{"compound": "Hg12Cd11VO24", "space_group": "C2/m", "method": "r²SCANh", "computed band gap [eV]": 0.00}
{"compound": "orthorhombic La₄Ni₃RuSi₄", "space_group": "Pmm2", "method": "DFT-r2SCAN", "formation energy [eV/atom]": -0.71}